compound; symmetry; case; method; remark; result
In2CS; R3m; neutral point defect V_In (4-fold site), 28-atom simulation cell; PBE+D4; doubtful: the moment doesn't fit the electron count, so bands are partly filled on this k-mesh; "net spin magnetic moment per cell 1.222 μ_B; largest atomic spin magnetic moment 0.452 μ_B"
ZnTi2Si; Pmmm; (110) slab, d_slab = 8.9 Å; GGA-PBE; -; density of states within about 0.2 eV of the Fermi energy 1.019 states/eV per atom
AgLiF4; P2_1/c; (001) slab, d_slab = 4.0 Å; GGA-PBEsol; -; surface energy σ 0.22 J/m2
ordered Cd0.75Zn0.25Te; Cm; (010) slab, d_slab = 11.3 Å; GGA-PBEsol; -; ionization potential (IP) 5.32 eV
YVAl6; I4mm; (100) surface, 6.0 Å film; LDA; -; calculated band gap 0.00 eV
alpha-quartz germanium dioxide; P3_221; (0001) slab, d_slab = 5.7 Å; TPSS; -; ionization potential (IP) 8.13 eV
CuNi; -; (11-20)-cut slab, around 7 Å thick, {110} surface in the parent cubic setting, substitutional Ag on the outermost Cu sites; r²SCAN; -; "density of states within about 0.2 eV of the Fermi energy 0.764 states/eV per atom; spin polarization near the Fermi level -60.13 %; largest atomic spin magnetic moment 0.649 μ_B"
AlScMgO4; R3m; (11-20) slab, d_slab = 6.5 Å; revPBE; -; EA 1.70 eV